Computed values

monoclinic ReCs$_{2}$Cl$_{4}$F$_{2}$ (C2/m, no. 12) / r2SCAN+rVV10 / calculated bandgap energy 1.8 eV
rhombohedral YLiTe$_{2}$ (R$\bar{3}$m, no. 166) / hybrid DFT (HSE06) / calculated bandgap energy 1.6 eV
triclinic Co$_{2}$Ba$_{2}$O$_{5}$ (P$\bar{1}$, no. 2) / r2SCAN+U / E$_{f}$ -2.0 eV/atom
Mn(IO3)2 (P21) / DFT (r2SCAN) / total magnetic moment per atom 0.0 Bohr magnetons per atom
triclinic RuY$_{6}$I$_{10}$ (P$\bar{1}$, no. 2) / hybrid DFT (HSE06) / calculated E$_{g}$ (direct) 0.74 eV / calculated E$_{gap}$ with SO coupling 0.68 eV
rhombohedral AuCs$_{3}$Se (R3c, no. 161) / r2SCAN+rVV10 / mean atomic volume 52 Å³ per atom
LiAlVO3 (C2), transition: Curie / r2SCAN fit to orders / mean-field Curie temperature from energy mapping 1525 K / Weiss temperature θ from a fit to spin-configuration energies -1619 K / magnon bandwidth from energy mapping 259 meV
NaBiO2 (Cc) / hybrid DFT (HSE06) / calculated bandgap energy 2.0 eV
tetragonal GaLaGe (I4$_{1}$md, no. 109) / the RPA on formation and cohesion (on PBEsol's orbitals) / formation energy in the random phase approximation -0.81 eV/atom
ScAlBC (P-3m1) / DFT (r2SCAN) / total magnetic moment per atom 0.0 Bohr magnetons per atom
Na3VO4 (P-43n) / DFT (PBE) / calculated bandgap energy 3.7 eV
monoclinic zinc tungstate (ZnWO$_{4}$) (C2/m, no. 12) / DFT (r2SCAN) / crystal density 6.76 g cm⁻³ / energy relative to competing phases 31 meV/atom / cohesive energy 5.58 eV/atom [measured: ZnWO4 (sanmartinite (wolframite type), P2/c): density 7.872 g/cm³ (298 K, X-ray density, X-ray diffraction)]
rhombohedral ScTm$_{3}$O$_{6}$ (R$\bar{3}$, no. 148) / DFT (PBE) / crystal density 7.82 g cm⁻³ / energy relative to competing phases -2 meV/atom
CrGeO4 (Pmn21) / r2SCAN+U / mean atomic volume 9 Å³ per atom
orthorhombic VNbGdN$_{4}$ (Cmc2$_{1}$, no. 36) / DFT (r2SCAN) / E$_{f}$ -1.3 eV/atom
tetragonal bismuth copper oxytelluride (BiCuOTe) (P4/nmm, no. 129), compare: mixture / LDA against the same mixture / energy above the competing phase assemblage in the local-density approximation 29 meV/atom